According to r2SCAN+rVV10, butanal adsorbed on clean c-TaN(100), distorted (supercell area of 1.54 nm²) (remark: a bond of the adsorbed molecule is much longer than in the gas; its electronic state is in doubt; the ideal slab's distortion is peculiar to this cell) has a d_min(O_molecule–Ta_surface) of 1.91 angstrom, a d_min(C_molecule–Ta_surface) of 2.27 angstrom, a maximum fractional increase in the molecule's C-O bond length upon adsorption of 21 % and a net QTAIM (Bader) charge of the adsorbed species of -1.06 e.